First-principles data

Q: What does r²SCAN-D4//ωB97X-D3(BJ) give for the vapor-phase conversion of HfI₄ to Hf(N(CH₃)₂)I3 by protonolysis with HN(CH₃)₂ (byproduct HI) (remark: the same calculation in ωB97M-V missed its lab check on transition metals' reaction enthalpies)?
A: The enthalpy change from reactants to products at 298 K is 41.7 kJ mol⁻¹.

Q: What does PBEsol on r²SCAN geometries give for a Rh_Ti center in RuTi intermetallic in Pm3̄m (rich limits from the elemental reference phases or the onset of spontaneous vacancy formation, neglecting secondary compound phases) (remark: not checked against measurements)?
A: The solution energy of Rh under Ru-rich conditions, relative to bulk Rh is 0.99 eV and the solution energy of Rh under Ti-rich conditions, relative to bulk Rh is 2.50 eV.

Q: What does r2SCAN meta-GGA give for an O atom (bonded to 4 Zn at 1.93 to 2.07 Å) (the lower in coupling of 2 such) in In-Zn-O in the amorphous phase (In:Zn at. ratio 1:3) (undefected host, quenched structure no. 5) (remark: such values missed their lab check; a learned potential made the glass)?
A: The ¹⁷O quadrupolar coupling constant C_Q is -1.75 MHz and the EFG asymmetry parameter η is 0.59.

Q: What does r2SCAN meta-GGA give for LiNbO₃ (lithium niobate) in R3c (LiNbO₃-type structure, under hydrostatic tension) (remark: past the first instability in r2SCAN)?
A: The strain energy at 4% mean linear strain is 42.7 meV atom⁻¹.

Task: estimate the r2SCAN meta-GGA result for polar orthorhombic (Pca21) ZrO2 with Al on 6.25% of the cation sites and compensating vacancies on 1.56% of the O sites, with the dopants filling adjacent cation planes in turn, normal to the polar phase's c axis (stress-free, Zr30Al2O63 cell, single domain, axis 1 the long one and 3 along the polarization as counted from fluorite) (remark: not checked against measurements).
Answer: second-order elastic constant C44 71 GPa, second-order elastic constant C55 57 GPa and second-order elastic constant C66 104 GPa

Task: estimate the HISS result for a Pd_Ga center in zincblende gallium arsenide (N↑ − N↓ equivalent to 3 μB at q = 0 and 2 μB at q = -1) (remark: the spin is unsure; such values missed their lab check).
Answer: PL band width W(0 K) for electron capture by the 0 state 0.10 eV and emission linewidth at 0 K for hole capture by the -1 charge state 0.12 eV

Q: What does transition-state theory on ωB97M-V//r²SCAN+rVV10 give for the reaction SiH2Cl* + H* → SiH2* + HCl(g) (elimination from an adsorbed fragment; the group's Cl leaves with the other site's H) at the two atoms of one dimer (Ge-SiH2Cl and Ge-H) on otherwise H-covered Ge(001)-2×1 (2.56 nm² cell) (remark: not checked against measurements; a lower path may exist)?
A: The base-10 logarithm of the rate constant (s⁻¹) at 300 °C, with the start of the path as the reference state is -12.0, the base-10 logarithm of the rate constant (s⁻¹) at 400 °C, with the start of the path as the reference state is -8.2 and the base-10 logarithm of the rate constant (s⁻¹) at 500 °C, with the start of the path as the reference state is -5.4.

Q: What does ωB97M-V//ωB97X-D3(BJ) give for the product complex of the gas-phase ligand exchange PtF6 + Al(CH3)2Cl → PtClF5 + Al(CH3)2F (triplet) (remark: not checked against measurements; strong spin-orbit coupling is left out)?
A: The relative enthalpy at 298 K (vs. separated reactants) is -460.6 kJ mol⁻¹.

Q: What does DFT-LDA give for polar orthorhombic (Pca21) HfO2 with Sr on 6.25% of the cation sites and compensating vacancies on 3.12% of the O sites ((001) film at -2% biaxial strain, one quasi-random Hf30Sr2O62 cell, lowest unconstrained path found for polarization reversal in 32 formula units) (remark: not checked against measurements; the path passes a structure below both polar states)?
A: The polarisation switching barrier is 14.2 meV per formula unit.

Task: estimate the r2SCAN meta-GGA result for Hf₀.₂₅Zr₀.₇₅O₂ with the monoclinic P21/c structure, Ga acceptors on 6.25% of the cation sublattice, O-site vacancies (1.56%) providing charge compensation (relaxed lattice parameters and positions (zero stress), one Zr₂₃Hf₇Ga₂O₆₃ SQS, no configurational averaging) (remark: not checked against measurements).
Answer: pseudocubic short-axis length 5.145 angstrom, second-longest pseudocubic lattice parameter 5.179 angstrom and longest pseudocubic lattice constant 5.332 angstrom

Task: estimate the r²SCAN+rVV10 with HSE06 band edges result for a N_S center in galena (lead sulfide) in Fm3̄m (dopant-favourable growth limit, (Δμ_N, Δμ_S) = (-1.03, -1.34) eV with respect to the elements) (remark: not checked against measurements).
Answer: defect formation energy ΔHD,q (q = +1, EF = EV) 3.99 eV, defect formation energy ΔHD,q (q = -1, EF = EV) 3.31 eV and E_form (EF at midgap) 2.91 eV

Q: What does HSE06 (relaxed in HSE06) + transition-state theory with r²SCAN prefactors give for an O vacancy holding one H in amorphous In-Mg oxide (In:Mg = 5:1) (mean over sites) (remark: a learned potential made the glass; not checked against measurements; in r2SCAN it would probably ionise first at some sites)?
A: The log10 of the hop rate (s⁻¹) for the lowest-barrier H jump between metal atoms, charge state +1, 100 °C is -3.9, the log10 of the hop rate (s⁻¹) for the lowest-barrier H jump between metal atoms, charge state +1, 250 °C is 0.9 and the log10 of the hop rate (s⁻¹) for the lowest-barrier H jump between metal atoms, charge state +1, 400 °C is 3.5.